Calculated properties

compound	symmetry	case	functional	remark	E$_{f}$ [eV]
SrAgAs	P6$_{3}$/mmc	neutral As$_{Ag}$ center, relative to the pure elements, supercell of 24 atoms	r²SCAN	-	0.75
half-Heusler ScNiSb	-	neutral V$_{Sc}$ center, relative to the pure elements, supercell of 24 atoms	LDA	doubtful: it includes the strain energy of another functional's geometry	4.40
Mg$_{2}$SnGeO$_{6}$	R3	neutral V$_{Ge}$ center, relative to the pure elements, supercell of 40 atoms	PET-OMat-S (machine-learned potential)	-	10.58
monoclinic GaAlO$_{3}$	-	neutral Al$_{Ga}$ center, relative to the pure elements, supercell of 30 atoms	GGA-PBEsol	-	-2.88
Cd2SSe	R-3m	neutral Se-on-S antisite, 28-atom cell, from the pure elements	GGA-PBE	-	0.07
ordered In$_{0.5}$Al$_{1.5}$O$_{3}$	R3	neutral V$_{In}$ center, relative to the pure elements, supercell of 40 atoms	GGA-PBEsol	-	7.94
ordered NaCl$_{0.8}$Br$_{0.2}$	R$\bar{3}$m	neutral V$_{Cl}$ center (site 1 of 2), relative to the pure elements, supercell of 30 atoms	optB88-vdW	doubtful: it includes the strain energy of another functional's geometry	4.96
beta-Si$_{3}$N$_{4}$	-	neutral V$_{Si}$ center, N-rich case, periodic cell with 28 atoms	SevenNet-0 (machine-learned potential)	-	8.21
Sn$_{3}$Ge$_{4}$Si$_{5}$	P3m1	neutral V$_{Si}$ center (site 4 of 5), relative to the pure elements, supercell of 36 atoms	r²SCAN+rVV10	doubtful: it includes the strain energy of another functional's geometry	3.24
In4PAs2Sb	P3m1	neutral Sb-on-As antisite (site 1 of 2), 32-atom cell, from the pure elements	r²SCAN	-	0.47
2H-WSe$_{2}$	P6$_{3}$/mmc	neutral F$_{i}$ center, (0001) biaxial strain ε = +2.4%, 24-atom cell, Se-rich limit	r²SCAN+rVV10	doubtful: it includes the strain energy of another functional's geometry	-0.09
InGaAlSb3	Imm2	neutral Sb-on-In antisite, under +2% of biaxial strain in the (100) plane ({100} on the underlying tetragonal axes), 30-atom cell, from the pure elements	SevenNet-0 (machine-learned potential)	-	0.70